Li2(BF4)F [P-1] | DFT (r2SCAN) | net moment 0.00 μB per atom
YInSb2O8 [P-31m] | hybrid DFT (HSE06) | net moment 0.00 μB per atom
Li2CuSi [#216] | DFT (r2SCAN) | net moment 0.00 μB per atom
MgCuP [Pnma] | r2SCAN+rVV10 | net moment 0.00 μB per atom